## hafnium zirconate (Pc), O-site F next to Hf-site Sc, polar orthorhombic phase, Hf and Zr in alternate (001) planes, charge +1, spin 1/2, on the O site with 2 Hf and 1 Zr at a mean 2.11 Å, about C1 symmetry, nucleus: Sc with 6 O at 2.07 to 2.25 Å and 1 F at 2.15 Å, part of the defect, 2.25 Å from the atom with the most spin
HSE06 results
remark: a lower, rearranged state exists
Voronoi atomic spin population ρ: -0.008 electrons
PAW-sphere s spin population of the atom: -0.001 electrons
spin-up minus spin-down p occupation in the atom's PAW sphere: -0.001 electrons
d-orbital spin population in the atom's PAW sphere: -0.008 electrons

## wurtzite GaN co-doped with Be (12.5% of cation sites) and Hf (12.5% of cation sites), zero stress, one Ga36Be6Hf6N48 SQS supercell, coherent switching path through the planar layered-hexagonal structure
PBEsol results
remark: not checked against measurements
switching barrier Eb: 309.2 meV per formula unit
E_reversed − E_initial (dopants fixed in place): -1.1 meV per formula unit
switched charge density along c divided by two (Ps): 126.9 μC cm⁻²

## silicon-rich hydrogenated amorphous silicon nitride (SiN:H) with 13% H (modelled as Si52N56H16), one Ar atom, at one cell's lowest site, centred 2.11 Å from the nearest atom of the undisturbed glass, closest contact Ar to H 2.38 Å
r2SCAN on r2SCAN+rVV10 geometries results
remark: not checked against measurements; the glass is a bond-switching model
solution energy (relative to the free gas, negative if bound): 0.58 eV

## β-trisilicon tetranitride (P63/m), Si-site Al next to Si-site Ti, charge 0, spin 1/2, about C1 symmetry, nucleus: Si with 4 N at 1.72 to 1.77 Å, 1.77 Å from the atom with the most spin, the higher in isotropic coupling's size of 2 such
HSE06 results
remark: the isotropic part lacks core polarization
²⁹Si Fermi contact term: 25.3 MHz
²⁹Si anisotropic hyperfine parameter b (with A∥ = a + 2b): 0.17 MHz

## wurtzite Al0.67Sc0.33N(0001) film sandwiched between two Pt(111) electrodes under short-circuit boundary conditions, 8 cation planes, ordered alloy with zigzag minority-cation chains, fcc Pt in-plane strained to the film, abrupt interfaces and one domain, metal atoms of the top electrode's first plane replaced by Nb, polarization pointing out of the film at the top interface
r2SCAN+rVV10 results
remark: not checked against measurements; an electrode reconstructed
out-of-plane polarisation at the film centre normalised to the bulk value: 99 %

## bilayer of α-In2Se3-type Ga2Te3 (fourfold side down) in AbBcA CbBaC stacking, sites labeled bottom to top, uppercase for anions and lowercase for cations
optB86b-vdW results
remark: not checked against measurements; rough, as the gap is nearly or fully closed; a layer's own planes slip at some shifts, so it may keep its form only by symmetry
Ev vs. top-surface vacuum level: -5.232 eV
E_CBM − E_vac (top side): -5.274 eV

## amorphous In-Zn mixed oxide with a molar In-to-Zn ratio of 1:3, O atom (neighbours Zn at 1.91 Å (which has 3 O), In at 2.11 Å (6 O), Zn at 2.13 Å (4 O), Zn at 2.18 Å (4 O); 2.73 Å from the defect) at an O vacancy (charge +2; the missing O was bonded to 4 Zn; nearest metals Zn at 1.5 Å, Zn at 1.9 Å, Zn at 2.8 Å, Zn at 2.9 Å and Zn at 3.0 Å)
r2SCAN with half a core hole results
remark: such values missed their lab check; a learned potential made the glass; includes a lasting rearrangement of the glass
O K-edge absorption onset shift relative to the same atom without the defect: 0.41 eV
O K-edge absorption centroid shift relative to the same atom without the defect: -0.30 eV

## 2H-aluminium nitride, Al-site Si next to Al-site Y, 0 charge state, S = 1/2, symmetry close to C1
HSE06 results
total spin-up minus spin-down population of the Al atoms: 0.23 electrons
total spin-up minus spin-down population of the N atoms: 0.35 electrons
total spin-up minus spin-down population of the Si atoms: 0.24 electrons
total spin-up minus spin-down population of the Y atoms: 0.19 electrons

## the reaction hfac* → CF2C(O)CHC(CF3)O* + F* on Al/Cu-terminated η2-CuAl(001) (axes b < c < a), hfac: hexafluoroacetylacetonate
harmonic transition-state theory on rev-vdW-DF2 results
remark: this method missed its lab check on barriers
200 °C forward rate constant, log10(k/s⁻¹): 12.6
300 °C forward rate constant, log10(k/s⁻¹): 12.6
400 °C forward rate constant, log10(k/s⁻¹): 12.6
log10(k_rev/s⁻¹) at 300 °C, per site at unit coverages: -4.8

## O loss from MoO2Cl2* to give MoOCl2* and O* on the Si-terminated (110) facet of Mo3Si already carrying 17.7 Mo adatoms per nm², lateral cell area: 1.35 nm²
rev-vdW-DF2 results
remark: this method missed its lab check on clean surfaces' barriers; the barrier may be far too high, as the path may not begin at the reactant's lowest pose
apparent activation energy relative to the gas-phase reactant: -6.90 eV

## otherwise H-saturated Si(110) surface, loss peak (mostly the Si-H stretch of SiH bonded to three Si) in the infrared difference spectrum (after less before, reacting groups only, field normal to the surface, 20 cm-1 line width) of the step H2O(g) → OH* + H* (at two bonded surface atoms (bare Si and bare Si)), A_cell = 1.3 nm²
r2SCAN+rVV10 results
remark: the product may have lower forms
harmonic frequency: 2133 cm⁻¹

## compacted SiO2 glass, reaction Si-O + HCl → Si-Cl + H-O of one molecule with one Si-O bond, one typical bond, r = 1.62 Å, θ(Si–O–Si) = 137°, nearest neighbors of attacked Si: 4 O, of leaving O: 2 Si
r2SCAN+rVV10 results
remark: this method missed its lab check on reaction energies; the glass is a bond-switching model
reaction free energy (25 °C, 1 bar of each gas): 2.50 eV
reaction free energy (400 °C, 1 bar of each gas): 3.09 eV
reaction free energy (900 °C, 1 bar of each gas): 3.83 eV

## gaseous ZnH(NiPr2), name: (diisopropylamido)hydridozinc
binary-encounter-Bethe (BEB) theory on G0W0 levels//ωB97X-D3(BJ) results
remark: this method missed its lab check
maximum total electron ionization cross section σ_max: 23.1 Å²

## amorphous Ga-Zn mixed oxide with a molar Ga-to-Zn ratio of 1:5, O atom (neighbours Zn at 1.87 Å (which has 3 O), Zn at 1.89 Å (4 O), Zn at 1.89 Å (4 O), Zn at 2.20 Å (5 O); 3.66 Å from the defect) at an O vacancy (charge +2; the missing O was bonded to 4 Zn; nearest metals Zn at 2.3 Å, Zn at 2.4 Å, Zn at 2.6 Å, Zn at 3.3 Å and Zn at 3.4 Å), 1 eV line broadening, absolute energy scale set by the measured peak of ZnO
LAK with a full core hole on r2SCAN geometries results
remark: not checked against measurements; a learned potential made the glass
σ_peak (O K-edge absorption, 1st of 4 peaks): 0.95 Mb
O K-edge XAS peak cross-section (peak 2 of 4): 0.78 Mb
oxygen K-edge X-ray absorption cross section at peak 3 of 4: 0.60 Mb
O K-edge NEXAFS peak height (absolute cross section, 4th of 4 peaks): 0.48 Mb

## exchange reaction Ga(CH3)F2(g) + Al(CH3)3(g) → Ga(CH3)2F(g) + Al(CH3)2F(g)
collision theory for hard spheres 5 Å across results
remark: not checked against measurements; no saddle was found, and the real rate may be far lower; the pair may be trapped as a complex
upper bound on log10(k∞/cm³ molecule⁻¹ s⁻¹) at 100 °C: -9.5
upper bound on log10(k∞/cm³ molecule⁻¹ s⁻¹) at 200 °C: -9.4
upper bound on log10(k∞/cm³ molecule⁻¹ s⁻¹) at 300 °C: -9.4
upper bound on log10(k∞/cm³ molecule⁻¹ s⁻¹) at 400 °C: -9.4

## O vacancy near the interface of amorphous SiO2 on monolayer MoS2, a-SiO2 side, 1.8 Å from interface 1, site with 2 Si nearest neighbors
HSE06+D3(BJ) results
remark: one site in one model; one charge is only metastable; includes a wider rearrangement of the stack; not converged with the cell's size; this method missed its lab check; includes rebonding
mass-weighted distortion ΔQ (+1/0): 18.1 amu^½ Å

## monoclinic hafnium dioxide (P21/c), Hf-site La next to O-site N, charge -1, spin 1/2, on the O site with 4 Hf at a mean 2.20 Å, about C1 symmetry, nucleus: Hf with 6 O at 2.05 to 2.24 Å and 1 N at 2.24 Å, 2.24 Å from the atom with the most spin
DD-PBE0 on HSE06 geometries results
remark: this charge is never the stable one
Voronoi atomic spin population ρ: -0.004 electrons

## AbbA CaB stacking configuration of the parallel MgBr2-on-GaSe bilayer, stacking listed bottom to top, anions in uppercase, layers strained to a common in-plane lattice constant
r2SCAN+rVV10 results
remark: not checked against measurements
energy difference from the AbbA BcA-stacked bilayer: 1.32 meV per unit cell
interlayer distance between facing atomic planes: 3.331 Å
electrostatic potential step Δφ across the slab (vacuum above minus below): 108.8 mV
interlayer shear mode (SM) frequency for rigid layers: 13.3 cm⁻¹
interlayer breathing frequency ωLB in the rigid-layer model: 27.1 cm⁻¹
interlayer electron transfer (bottom to top): -2.72 ×10¹² cm⁻²

## ruthenium oxide (P42/mnm), diffusion of interstitial C, in the (001) plane, where transport is slowest
r2SCAN+rVV10 + harmonic transition-state theory on rescaled r2SCAN geometries and vibrations results
remark: not checked against measurements; run without spin, though r2SCAN would give the crystal moments; one hop wasn't confirmed by a DFT saddle, so a barrier may be higher; most of the impurity would be trapped at vacancies, so a measured diffusivity would be lower
log₁₀[D(100 °C)/(m² s⁻¹)]: -25.3
log₁₀[D(400 °C)/(m² s⁻¹)]: -17.0
log₁₀[D(800 °C)/(m² s⁻¹)]: -13.1
effective activation energy of diffusivity, −kB d(ln D)/d(1/T), at 400 °C: 1.38 eV
log10 of the diffusion pre-exponential factor D0 (m²/s) at 400 °C: -6.7

## low-density amorphous InGaZnO4 (5.24 g/cm³), In atom (with a share of the trapped electrons; neighbours O at 2.10, 2.19, 2.34 and 2.63 Å; nearest metal Zn at 2.86 Å; 2.0 Å from the defect) at an O vacancy with one H 3.1 Å away (charge -1; as H on metal; the missing O was bonded to 1 In, 2 Ga and 1 Zn; the metals nearest to the vacant site are Zn at 1.6 Å, In at 2.0 Å, Ga at 2.3 Å, In at 3.2 Å and Ga at 3.4 Å)
r2SCAN results
remark: such values missed their lab check, which had only other elements; a learned potential made the glass; it may ionize in a larger cell; metals trap two of the electrons, and in HSE06 such forms are almost never as stable as charge +1; the sign means little, as η is near 1
¹¹⁵In C_Q: -298 MHz
electric field gradient asymmetry parameter: 0.93

## amorphous In-Ga-Zn-O (In:Ga:Zn = 5:1:3), O atom (bonded to 4 In; 2.95 Å from the defect) at an O vacancy (charge 0; the missing O was bonded to 4 In; nearest metals In at 1.8 Å, In at 1.9 Å, In at 1.9 Å, In at 3.6 Å and In at 3.7 Å)
HSE06 on r2SCAN geometries results
remark: such values missed their lab check; a learned potential made the glass
¹⁷O quadrupole coupling C_Q (eQV_zz/h): 3.50 MHz

## wurtzite gallium mononitride, Ga-site In next to a vacant N site, charge +2, spin 1/2, about Cs symmetry, nucleus: Ga with 4 N at 1.92 to 1.99 Å, 6.33 Å from the atom with the most spin, mean of 2 alike
HSE06 results
⁶⁹Ga nuclear quadrupole coupling eQV_zz/h: 14.8 MHz
asymmetry parameter η: 0.49
Voronoi atomic spin population ρ: 0.002 electrons
PAW-sphere s spin population of the atom: 0.001 electrons
spin-up minus spin-down p occupation in the atom's PAW sphere: 0.001 electrons
d-orbital spin population in the atom's PAW sphere: 0.001 electrons

## Cu (Fm-3m), cleavage through a sheet of Ir on Cu sites in the (100) plane, 3.92 Ir per nm² or 1 per 4 primitive cells of the plane, neutral cell, cut between atomic planes 1.79 Å apart
PBEsol on rescaled r2SCAN geometries results
remark: not checked against measurements
Griffith work of fracture after relaxation (both fracture surfaces together): 4.05 J m-2

## amorphous In-Zn oxide (In:Zn = 1:2), In atom (bonded to 5 O at 2.07 to 2.25 Å), defect-free, quenched sample 6
r2SCAN results
remark: such values missed their lab check, which had only other elements; a learned potential made the glass
¹¹⁵In C_Q: -237 MHz
electric field gradient asymmetry parameter: 0.84

## 4H-SiC(11-20), clean before adsorbing 7.5 F nm⁻², removal of one surface atom as CF4(g), A = 1.07 nm² per surface cell
r2SCAN+rVV10 results
remark: not checked against measurements; an upper bound
lowest removal energy found among the sites, with any ligands supplied by the surface: 9.84 eV

## subsurface interstitial O under the stepped Rh(211) surface, the most weakly bound atom of an adsorbed layer of 9.9 O atoms/nm² (7 per cell), with the others left on the surface, most stable site up to 2.15 Å deep
BEEF-vdW on rescaled rev-vdW-DF2 geometries results
remark: the same calculation in rev-vdW-DF2 missed its lab check on pure metals; metastable, as a structure with another adatom moved lies lower
E − E(O on surface): 1.17 eV

## Mg segregated to the coincidence interface between Cu(111) and N-terminated wurtzite AlN(000-1), one solute atom per 0.72 nm², with AlN strained -2.2% and -2.2% to fit a 13:9 surface-cell match at 13.9° rotation
r2SCAN results
remark: not checked against measurements; an idealized interface, with no sites tried inside the AlN; the cell's two interfaces act on each other across the thin layer; the fracture surfaces are metastable; the conductor would break within itself first; includes a transfer of charge that parted faces wouldn't have
E_seg,FS (solute, bulk Cu substitutional site to AlN fracture surface, negative if bound): -4.13 eV

## θ-TaN(0001), with a full layer of NH in the places of the next N, band of the antisymmetric Ta-N stretch of NH bonded to three Ta (the lower in wavenumber of 2 such; 17 modes per cell), A_cell = 0.9 nm²
PBEsol results
remark: an idealized termination
mean internuclear distance r of the bonds taking part in the stretch: 2.093 Å

## reaction Mo(CH3NCH2)(N(CH3)2)* → Mo(N(CH3)2)* + CH3NCH2* on Mo/Si-terminated tetragonal MoSi2(110)
harmonic transition-state theory on rev-vdW-DF2 results
remark: this method missed its lab check on barriers; the saddle has no imaginary mode on a rigid slab; a much lower path may exist
200 °C forward rate constant, log10(k/s⁻¹): -2.7
300 °C forward rate constant, log10(k/s⁻¹): 0.1
400 °C forward rate constant, log10(k/s⁻¹): 2.1
log10(k_rev/s⁻¹) at 300 °C, per site at unit coverages: 4.6

## a free-standing (0001) film of 7 cation layers cut from α (corundum, R-3c) Al2O3, indexed on a 4.8 × 4.8 × 13.0 Å cell, 2×2 cell, bare, doped with 1 Ga for Al per 78 Å² cell, dopants in the second cation layer
one-shot HSE06 on r2SCAN+rVV10 orbitals and geometries results
remark: not checked against measurements; the k-mesh can miss a band edge
ionisation potential of the dopant-side surface: 7.46 eV
ionization energy at the surface far from the dopants: 7.48 eV
electron affinity χ on the dopant side: 1.23 eV
electron affinity of the far surface: 1.25 eV
theoretical band gap Eg (counting any surface states): 6.2 eV

## the reaction SiCl3F* → SiCl3* + F* on Co/Si-terminated CoSi2(110)
harmonic transition-state theory on r2SCAN+rVV10//rev-vdW-DF2 results
remark: the same calculation in rev-vdW-DF2 missed its lab check on barriers; the path may rise further; only an estimate, as no saddle converged
200 °C forward rate constant, log10(k/s⁻¹): 4.6
300 °C forward rate constant, log10(k/s⁻¹): 5.9
400 °C forward rate constant, log10(k/s⁻¹): 6.8
log10(k_rev/s⁻¹) at 300 °C, per site at unit coverages: 0.3
log10 of the reaction probability per gas-surface collision at 300 °C: -6.3

## gas-phase protolysis Ni(CH2CHCH2)Cp + CH3CH(CH3)OH → Ni(CH3CH(CH3)O)Cp + CH3CHCH2
ωB97M-V//ωB97X-D3(BJ) results
remark: this method missed its lab check on activation energies
ΔH‡ (298 K, triplet path, vs. separated reactants): 57.7 kJ/mol